PBE run on Ga4Al4N4AsP3 in R3m finished: calculated energy band gap = 0.0 eV
PET-OMat-S (machine-learned potential) run on C15 Au2Bi, neutral gold antisite on the bismuth site, 24-atom cell, Bi-rich finished: defect formation enthalpy ΔHf = 0.8 eV
optB88-vdW run on TiSSe in P3m1, 2D slab, 2 layers (remark: doubtful) finished: E_vac − EF = 5.6 eV
optB88-vdW run on WC-type niobium(III) nitride(11-20), 5.9 Å film (remark: doubtful: it includes the strain energy of another functional's geometry) finished: surface energy σ = 3.2 J/m2
HSE06 run on P2Te3 in Pnma finished: calculated min. direct gap = 0.944 eV
PBE+D3(BJ) run on HfSnS2Se2 in Pm, 2D slab, 1 layer finished: cleavage energy = 0.4 J/m2
PW91 run on ordered Zr0.5Ti0.5Si in P21/m, under +1% of biaxial strain in the (100) plane (on the ordered crystal's own axes) finished: DOS near EF (about ±0.4 eV) = 0.404 states/eV per atom
PBEsol run on CaHfIrZn(110) in F-43m, 7.0 Å film finished: E_vac − EF = 3.6 eV
PW91 run on CoFe in Cmmm, (010) surface, 4.0 Å film finished: DOS near EF (about ±0.2 eV) = 0.929 states/eV per atom, DOS spin polarization near EF = -62.32 %, highest spin moment of any atom = 2.720 μ_B
PBE run on ordered Ga0.75Al0.25As(010) in Cm, 4.1 Å film finished: calculated min. direct gap = 1.885 eV [experimental value: Ga0.75Al0.25As (alloy, F-43m): band gap 1.81 eV (film, 300 K, direct, reflectivity)]
Stillinger-Weber (force field) run on ordered Cd0.2Zn0.8Se in R3m finished: volume per atom = 24 Å3/atom
r2SCAN run on 4H-Ag in P63/mmc, (0001) surface, 11.7 Å film finished: mean nearest-neighbour distance = 2.895 Å, film thickness (nucleus to nucleus) = 9.441 Å, shortest interatomic distance = 2.893 Å